RPBE predicts that nickel on the Co sublattice at the Σ11 (113)[1$\bar{1}$0] symmetric tilt grain boundary in fluorite CoSi$_{2}$ (solute coverage 1.07 atoms/nm²) (remark: not checked against measurements; the solute's site lies off the boundary plane) has an energy of segregation from the same kind of site in bulk CoSi$_{2}$ to the most stable site (negative if bound) of 0.09 eV.